First-principles data

We ran r2SCAN+rVV10 on a single Zn adatom on a pseudomorphic Zn overlayer one atomic layer thick on Cu(100) (remark: the added element's arrangement is assumed) and found that its shortest interatomic distance to Zn at the top of the lowest hopping barrier is 2.50 Å, its transition-state height above the clean surface's topmost atom, for the lowest-barrier hop is 2.11 Å, its atoms-in-molecules (AIM) charge at the saddle point of the minimum-barrier hop is 0.07 e and its unsigned Hirshfeld spin moment of the adatom in the transition state for the easiest hop is 0.00 μ_B.